Computed values

| Formula | Symmetry | System | Functional | Remark | Result | experiment |
|---|---|---|---|---|---|---|
| CaLaRh₂ | #225 | - | DFT (r2SCAN) | - | energy of formation -0.5 eV per atom | - |
| RhCuAl₂ | #225 | - | PBEsol+SOC | - | density of states within about 0.2 eV of the Fermi level 0.351 states/eV per atom | - |
| YHSSe | #11 | - | RS-DDH | - | calculated band gap 2.8 eV | - |
| MoAs | #187 | - | DFT (r2SCAN) | - | volume 16 Å³ per atom | - |
| Cu2ZrP2 | P-3m1 | - | DFT-PBEsol | - | elastic constant C33 243.2 GPa; elastic constant C44 47.66 GPa; Poisson's ratio (Hill average) 0.310; longitudinal speed of sound in a polycrystal 6.095 km/s; transverse speed of sound in a polycrystal 3.199 km/s; elastic Debye temperature 431.5 K | - |
| RbTl₂NbSe₄ | #121 | external pressure of 2 GPa | hybrid DFT (HSE06) | - | change in volume -9.146 % | - |
| ScRhH₆ | #166 | - | hybrid DFT (HSE06) | doubtful: it includes the strain energy of another functional's geometry | energy of formation -0.3 eV per atom | - |
| W₂MnRu | #225 | - | DFT (r2SCAN) | - | net moment 0.6 μB per atom | - |
| HfTaPdSb₃ | #24 | - | hybrid DFT (HSE06) | - | energy of formation -0.4 eV per atom | - |
| ordered Cd₀.₂₅Zn₀.₇₅S₀.₅Se₀.₅ | #38 | - | DD-PBE0 | - | calculated smallest direct gap 2.314 eV | - |
| MgLa | #129 | - | hybrid DFT (HSE06) | doubtful: it includes the strain energy of another functional's geometry | energy of formation 0.0 eV per atom | MgLa (ζ): formation enthalpy -18 kJ/mol |
| In2Te | Cmcm | -2% biaxial strain in the (100) plane | DFT-PBEsol | - | density of states within about 0.2 eV of the Fermi level 0.367 states/eV per atom; energy relative to the unstrained cell 4.006 meV/atom; mean in-plane stress, positive in tension -1.057 GPa | - |
| Ba₂CaMg₆Sb₆ | #162 | - | DFT (r2SCAN) | - | hole mass (harmonic mean over directions) 0.260 m_e; highest zone-centre vibration of the computed cell 251.9 cm⁻¹; energy of mixing from CaMg2Sb2 and BaMg2Sb2 in the P-3m1 structure 14.92 meV/atom | - |
| Al4NP2As | R3m | - | DFT (LDA) | - | calculated band gap 0.0 eV | - |
| BiSb₃S₄Te₂ | #8 | - | r2SCAN+D3(BJ) | doubtful: the cell and its end members may not have kept one structure | energy of mixing from Bi2S2Te and Sb2S2Te in the R3m structure -11.79 meV/atom | - |
| AgAlO₂ | #194 | uniaxially strained by +2.25% along [1-100] | OFR2 | - | energy relative to the unstrained cell 4.345 meV/atom; uniaxial stress, positive in tension 5.711 GPa | - |